With r2SCAN, we obtain for substitutional N on the O site (NO) in cubic diindium trioxide (total magnetization (μB): 2 for q = +3, 1 for q = +2) (remark: the host also self-traps holes; such barriers missed their lab check, and real ones can be far lower) a classical capture barrier from the configuration-coordinate curves (hole capture at charge +2) of 0.09 eV.

With r2SCAN, we obtain for a F–Lu defect pair (FO–LuHf) in monoclinic hafnium(IV) oxide (3-coordinate O site, mean O–Hf bond length 2.08 Å, spin-only moments 0 μB (charge 0) and 1 μB (charge -1)) (remark: depends on the cell's size; one charge would lose its carrier to a band; from an extrapolated curve; such barriers missed their lab check, and real ones can be far lower) a classical capture barrier from the configuration-coordinate curves (electron capture at charge 0) of 0.23 eV.

With HSE06, we obtain for substitutional Pt on the Ti site (PtTi) in rutile titanium(IV) oxide (P42/mnm) (total magnetization (μB): 0 for q = 0, 1 for q = -1) (remark: depends on the cell's size; the host also self-traps holes; such barriers missed their lab check, and real ones can be far lower) a classical capture barrier from the configuration-coordinate curves (hole capture at charge -1) of 1.12 eV.

With r2SCAN, we obtain for a Se–vacancy defect pair (SeAs–VAs) in zinc blende gallium monoarsenide (total magnetization (μB): 1 for q = +1, 0 for q = 0) (remark: one charge is never the lowest (negative U); one vibration describes it poorly; such barriers missed their lab check, and real ones can be far lower) a classical capture barrier from the configuration-coordinate curves (hole capture at charge 0) of 0.06 eV.

Calculations on substitutional Rh on the Hf site (RhHf) in ordered Hf0.5Zr0.5O2 (Pc) (total magnetization (μB): 1 for q = 0, 0 for q = -1) with HSE06 (remark: such barriers missed their lab check, and real ones can be far lower) yield a classical capture barrier from the configuration-coordinate curves (electron capture at charge 0) of 2.15 eV and a Marcus capture barrier (electron capture at charge 0) of 2.17 eV.

With HISS, we obtain for Li on Ga's site next to Zn on Ga's site in wurtzite GaN (P63mc) (net spin 2 μB at charge -1 and 1 μB at charge -2) (remark: the pair isn't bound at some charges; from an extrapolated curve; such barriers missed their lab check, and real ones can be far lower) a classical capture barrier from the configuration-coordinate curves (electron capture at charge -1) of 0.81 eV and a classical capture barrier from the configuration-coordinate curves (hole capture at charge -2) of 0.18 eV.

Calculations on substitutional Cu on the Y site (CuY) in cubic yttrium sesquioxide (Ia-3) (6-coordinate Y site, mean Y–O bond length 2.28 Å, spin-only moments 2 μB (charge +2) and 1 μB (charge +1)) with DD-r2SCAN (remark: the same atoms are lower as another defect; the host also self-traps holes; such barriers missed their lab check, and real ones can be far lower) yield a classical capture barrier from the configuration-coordinate curves (hole capture at charge +1) of 0.00 eV and a Marcus capture barrier (hole capture at charge +1) of 0.00 eV.

Calculations on substitutional N on the O site (NO) in rutile tin(IV) oxide (P42/mnm) (total magnetization (μB): 1 for q = 0, 0 for q = -1) with HISS (remark: such barriers missed their lab check, and real ones can be far lower) yield a classical capture barrier from the configuration-coordinate curves (electron capture at charge 0) of 0.02 eV, a Marcus capture barrier (electron capture at charge 0) of 0.02 eV, a classical capture barrier from the configuration-coordinate curves (hole capture at charge -1) of 1.09 eV and a Marcus capture barrier (hole capture at charge -1) of 1.03 eV.

Calculations on a substitutional Au impurity (AuC) in carbon (C) (Fd-3m) (total magnetization (μB): 2 for q = -1, 1 for q = -2) with HSE06 (remark: from an extrapolated curve; such barriers missed their lab check, and real ones can be far lower) yield a classical capture barrier from the configuration-coordinate curves (electron capture at charge -1) of 0.62 eV.

With HSE06, we obtain for a B–Si defect pair (BSi–SiN) in β-trisilicon tetranitride (P63/m) (N site type: 3 × Si at mean 1.73 Å, spin polarization 1 μB at q = -1 and 0 μB at q = -2, metastable minimum used for q = -2) (remark: one charge is never the lowest (negative U); the same atoms are lower as another defect; such barriers missed their lab check, and real ones can be far lower) a classical capture barrier from the configuration-coordinate curves (electron capture at charge -1) of 0.00 eV and a Marcus capture barrier (electron capture at charge -1) of 0.00 eV.

Calculations on an In–O defect pair (In(Si)–O(i)) in diamond cubic elemental silicon (Fd-3m) (total magnetization (μB): 0 for q = +1, 1 for q = 0) with DD-r2SCAN (remark: such barriers missed their lab check, and real ones can be far lower) yield a classical capture barrier from the configuration-coordinate curves (hole capture at charge 0) of 0.03 eV and a Marcus capture barrier (hole capture at charge 0) of 0.03 eV.

With HISS, we obtain for Sb on La's site in hexagonal La2O3 (P-3m1) (net spin 1 μB at charge +1 and 0 μB at charge 0) (remark: one charge is never the lowest (negative U); such barriers missed their lab check, and real ones can be far lower) a classical capture barrier from the configuration-coordinate curves (electron capture at charge +1) of 0.86 eV and a Marcus capture barrier (electron capture at charge +1) of 0.91 eV.

Calculations on H in an interstitial position (H(i)) in hexagonal germanium(IV) oxide (total magnetization (μB): 0 for q = +1, 1 for q = 0) with r2SCAN (remark: one charge is never the lowest (negative U); from an extrapolated curve; such barriers missed their lab check, and real ones can be far lower) yield a classical capture barrier from the configuration-coordinate curves (electron capture at charge +1) of 0.48 eV, a Marcus capture barrier (electron capture at charge +1) of 0.48 eV and a Marcus capture barrier (hole capture at charge 0) of 0.55 eV.

Calculations on Co on Ti's site in tetragonal SrTiO3 (I4/mcm) (net spin 4 μB at charge -1 and 3 μB at charge -2) with HSE06 (remark: a real capture probably passes through an excited state; depends on the cell's size; may include a distortion of the host itself; from an extrapolated curve; such barriers missed their lab check, and real ones can be far lower) yield a classical capture barrier from the configuration-coordinate curves (hole capture at charge -2) of 0.24 eV.

Calculations on H in an interstitial position (H(i)) in 2H-tungsten(IV) selenide (P63/mmc) (total magnetization (μB): 0 for q = +1, 1 for q = 0) with r2SCAN (remark: from an extrapolated curve; such barriers missed their lab check, and real ones can be far lower) yield a classical capture barrier from the configuration-coordinate curves (electron capture at charge +1) of 0.01 eV.

Calculations on Hf on Si's site next to interstitial F in α-quartz SiO2 (P3221) (net spin 0 μB at charge +1 and 1 μB at charge 0, in a metastable form at charge +1) with HISS (remark: the same atoms are lower as another defect; a lower electronic state was found; one vibration describes it poorly; such barriers missed their lab check, and real ones can be far lower) yield a classical capture barrier from the configuration-coordinate curves (hole capture at charge 0) of 0.67 eV.

With HSE06, we obtain for Fe on Zr's site in monoclinic ZrO2 (P21/c) (net spin 5 μB at charge -1 and 4 μB at charge -2) (remark: the carrier changes its orbital on the way; from an extrapolated curve; such barriers missed their lab check, and real ones can be far lower) a classical capture barrier from the configuration-coordinate curves (electron capture at charge -1) of 0.23 eV.

Calculations on interstitial Ga in zinc-blende GaP (F-43m) (net spin 0 μB at charge +3 and 1 μB at charge +2) with HISS (remark: such barriers missed their lab check, and real ones can be far lower) yield a classical capture barrier from the configuration-coordinate curves (hole capture at charge +2) of 0.15 eV and a Marcus capture barrier (hole capture at charge +2) of 0.15 eV.

Calculations on substitutional Zn on the Al site (ZnAl) in α-aluminum(III) oxide (R-3c) (total magnetization (μB): 2 for q = +1, 1 for q = 0) with HSE06 (remark: the carrier changes its orbital on the way; such barriers missed their lab check, and real ones can be far lower) yield a classical capture barrier from the configuration-coordinate curves (hole capture at charge 0) of 0.01 eV and a Marcus capture barrier (hole capture at charge 0) of 0.01 eV.

Calculations on substitutional Sb on the Al site (SbAl) in rhombohedral perovskite lanthanum aluminium oxide (total magnetization (μB): 1 for q = +1, 0 for q = 0) with HSE06 (remark: one charge is never the lowest (negative U); such barriers missed their lab check, and real ones can be far lower) yield a classical capture barrier from the configuration-coordinate curves (electron capture at charge +1) of 0.01 eV, a Marcus capture barrier (electron capture at charge +1) of 0.00 eV, a classical capture barrier from the configuration-coordinate curves (hole capture at charge 0) of 1.41 eV and a Marcus capture barrier (hole capture at charge 0) of 0.71 eV.

With DD-r2SCAN, we obtain for Ti on Ga's site next to a vacancy of O in β-Ga2O3 (C2/m) (on the Ga site with 6 O neighbours at a mean 2.00 Å and the O site with 3 Ga neighbours at a mean 1.87 Å, net spin 1 μB at charge +2 and 0 μB at charge +1, in a metastable form at charge +2) (remark: one charge is never the lowest (negative U); the pair isn't bound at some charges; the host also self-traps holes; such barriers missed their lab check, and real ones can be far lower) a classical capture barrier from the configuration-coordinate curves (hole capture at charge +1) of 0.28 eV and a Marcus capture barrier (hole capture at charge +1) of 0.18 eV.

With r2SCAN, we obtain for an Al–vacancy defect pair (AlZn–VZn) in indium gallium zinc oxide (InGaZnO4) (P2/m) (ordered cation arrangement, net magnetization 1 μB (q = +2), 0 μB (q = +1)) (remark: one charge is never the lowest (negative U); from an extrapolated curve; such barriers missed their lab check, and real ones can be far lower) a classical capture barrier from the configuration-coordinate curves (electron capture at charge +2) of 0.03 eV, a Marcus capture barrier (electron capture at charge +2) of 0.07 eV, a classical capture barrier from the configuration-coordinate curves (hole capture at charge +1) of 0.24 eV and a Marcus capture barrier (hole capture at charge +1) of 0.26 eV.